Within HSE06 hybrid DFT, In on Cd's site next to In on Cd's site in zinc-blende CdTe (space group F-43m) is found to have a (+2/0) level relative to the valence band maximum of 1.48 eV and a (+2/0) level's depth below the conduction band minimum of 0.04 eV. Within r2SCAN with HSE06 band edges, H in an interstitial position (H_i) in Sr2YTaO6 (space group P2_1/c) is found to have a (+1/-1) level relative to the valence band maximum of 4.17 eV and a (+1/-1) level's depth below the conduction band minimum of 1.30 eV. Within PBE0, Hf on Ga's site next to interstitial O in β-Ga2O3 (space group C2/m) is found to have a (+2/+1) level relative to the valence band maximum of 1.28 eV and a (+1/-1) level relative to the valence band maximum of 2.83 eV. A B-on-Al antisite (B_Al) in huntite-type HoAl3(BO3)4 was studied in HSE06 hybrid DFT (remark: 4f levels left out), where its (0/-2) level relative to the valence band maximum equals 5.94 eV and its (0/-2) level's depth below the conduction band minimum equals 1.59 eV.